formula  system  functional  remark  result
the reaction Rh(MeCp)(chd)* → Rh(MeCp)* + chd* on Rh(211) precovered with 11.2 H per nm²  1.78 nm² cell, chd: 1,3-cyclohexadiene  harmonic transition-state theory on r2SCAN+rVV10//rev-vdW-DF2  the same calculation in rev-vdW-DF2 missed its lab check on clean surfaces' barriers; DFT didn't follow the whole path; an earlier saddle may be higher; the slab's lower magnetic state isn't used; may be too fast, as any rise to the separated fragments isn't counted  log10 of the reactive sticking coefficient at 300 °C, neglecting site blocking by the layer 0.0
N_3≡B configuration, B substituting for the dangling-bond Si, near the interface of Si₃N₄ on the polar GaN faces  a-Si₃N₄/GaN(0001̄) N-face, interface 2, 5.1 Å into the a-Si₃N₄  HSE06 hybrid DFT  one site in one model; not checked against measurements  passivation reaction energy (negative if exothermic) exchanging atoms with α-rhombohedral B and Si (Fermi level at mid-gap of GaN) -1.52 eV
otherwise H-covered Si(110)  those unreacted Si-H bonds that were held in place (8 per cell) around the step PH3(g) → PH2* + H* (at two bonded surface atoms (bare Si and bare Si)), 1.3 nm² cell  finite-field PBEsol  not checked against measurements; the product may have lower forms; each bond is taken as a local mode  integrated molar absorption coefficient summed over their IR stretching bands (after the step, field normal to the surface) 49 km/mol
gaseous ZrCl3(OEt)  name: trichloro(ethoxo)zirconium  G0W0@ωB97X-D3(BJ)//ωB97X-D3(BJ)  not checked against measurements  EB of occupied level 1 (numbered from the HOMO, degenerate levels grouped) 11.5 eV; EB of occupied level 2 (numbered from the HOMO, degenerate levels grouped) 11.6 eV; EB of occupied level 3 (numbered from the HOMO, degenerate levels grouped) 12.1 eV; EB of occupied level 4 (numbered from the HOMO, degenerate levels grouped) 12.2 eV; EB of occupied level 5 (numbered from the HOMO, degenerate levels grouped) 12.6 eV; EB of occupied level 6 (numbered from the HOMO, degenerate levels grouped) 13.1 eV
the reaction HCHO* → HCO* + H* on Ir(111) precovered with 1.9 (EtCp) per nm²  1.61 nm² cell  rev-vdW-DF2  the saddle is mainly another motion than the bond's breaking  C-H bond length in the transition state (breaking bond) 1.18 Å; absolute value of the transition-state imaginary frequency, frozen slab 145 cm-1; q_ads(TS), net Bader charge -0.52 e; ZPE correction to the forward barrier -0.09 eV
polar orthorhombic (Pca21) ZrO2 with Ca on 3.12% of the cation sites and W on 3.12% of the cation sites  stress-free, one quasi-random Zr30CaWO64 cell, single domain, axis 1 the long one and 3 along the polarization as counted from fluorite  DFT (PBEsol)  not checked against measurements  piezoelectric tensor element e33 -1.61 C/m2; piezoelectric tensor element e31 -1.91 C/m2; piezoelectric tensor element e32 -1.82 C/m2; piezoelectric tensor element e15 -0.28 C/m2; piezoelectric tensor element e24 0.78 C/m2
reaction Ti(CH3)2Cp2(g) + 2 SiH4(g) → TiSi2(s) + 4 C2H2(g) + 4 CH4(g)  -  ωB97M-V with measured sublimation enthalpies and rev-vdW-DF2's formation energy of the solid  this method missed its lab check  reaction enthalpy at 298 K 3.55 eV
gas-phase dissociative electron attachment e⁻ + CrO2(OEt)2 → CrO2(OEt) + OEt⁻  -  PBE0-D3(BJ)//ωB97X-D3(BJ)  not checked against measurements; the double hybrid and the other functionals disagree  Eth (thermochemical, 0 K) 1.37 eV
carbon interstitial near the interface of nitrided SiO₂ on polar 4H-SiC surfaces  0.6 Å into the amorphous SiO2 from interface 2, the C face, (000-1), of 4H-SiC against nitrided SiO2, bonded to 1 N + 1 O + 1 Si at charge +2, bonded to 1 N + 1 O + 2 Si at charge -2  HSE06 hybrid DFT  one site in one model; one charge is only metastable; includes a wider rearrangement of the stack; this method missed its lab check; includes rebonding  offset ΔQ of the potential energy minima in the configuration coordinate diagram, +2/0 16.3 amu^½ Å
tetragonal rutile SnO₂  F-N pair (F(O)–N(O)), charge +1, spin 1/2, about C2v symmetry, nucleus: O with 3 Sn at 2.05 to 2.07 Å, 3.43 Å from the atom with the most spin, mean of 2 alike  r2SCAN on HSE06 geometries  in a test radical the isotropic part was over 25% off the all-electron value  isotropic hyperfine interaction with the oxygen-17 nucleus 0.20 MHz; ¹⁷O anisotropic HFCC A_aniso (A∥ = A_iso + 2A_aniso) -0.90 MHz
gas-phase dissociative ionization e⁻ + Cr(CO)5(NCMe) → Cr(CO)4(NCMe) + CO⁺ + 2 e⁻  NCMe: acetonitrile  r2SCAN-D4//ωB97X-D3(BJ)  not checked against measurements  Eth (thermochemical, 0 K) 15.56 eV
Al substituting for W at the coincidence interface of tetragonal WSi2(110) with Si-terminated 3C-SiC(111)  substituting on the most open W site, one solute atom per 0.71 nm², matched at 4:9 surface cells, rotated by 0.2°, SiC strained by -1.7% and -2.5%  r2SCAN meta-GGA  not checked against measurements; an idealized interface, with no sites tried inside the SiC  bulk-to-segregation-site energy difference for the solute, substitutional in bulk WSi₂ as reference (negative = exothermic segregation) -1.95 eV
V_Si near the Al₂O₃/4H-SiC(0001) interface  SiC side of interface 2 between C-face 4H-SiC(0001̄) and Al₂O₃, depth 4.0 Å, site with bonds to 4 C  r2SCAN meta-GGA  one site in one model; a metastable level in HSE06; the defect moves or rebonds away from this site; includes a wider rearrangement of the stack; involves a charge that breaks a bond of the interface's own; not converged with the cell's size; the same calculation in HSE06 missed its lab check  (+1/-3) charge transition level above the VBM of 4H-SiC 1.01 eV
Mn at the Σ7 symmetric tilt grain boundary of bcc Mo with boundary plane (321) and tilt axis [1̄11]  area per solute atom of 0.93 nm²  DFT (PBEsol)  the same calculation in r2SCAN missed its lab check  minimum segregation energy over all sites, relative to a substitutional site in bulk Mo (negative if bound) -0.82 eV
amorphous multicomponent oxide with In, Ga and Zn cations in a mole ratio of 3:1:1  In atom (bonded to 5 O; 3.76 Å from the defect) at an O vacancy holding one H (charge +1; as H on metal; the missing O was bonded to 2 In, 1 Ga and 1 Zn; nearest metals Ga at 1.7 Å, In at 2.2 Å, In at 2.3 Å, Zn at 2.7 Å and Ga at 3.2 Å)  HSE06 on r2SCAN geometries  such values missed their lab check, which had only other elements; a learned potential made the glass; includes a lasting rearrangement of the glass  ¹¹⁵In quadrupolar coupling constant C_Q 325 MHz
a rearranged form of amorphous SiO2 with free OH, after adsorbing 1.4 HCl per nm²  1.45 nm² cell  r2SCAN+rVV10  a rebuilt layer, which a real surface needn't reach; from a provisional projection; one patch of a glass that a learned potential made  mean ICOHP of the intact Si–O back bonds before modification, for surface Si bonded to 1 Cl of the added atoms -8.95 eV; avg. ICOHP (Si–O back bonds, intact), after modification, surface Si bound to 1 added Cl -8.72 eV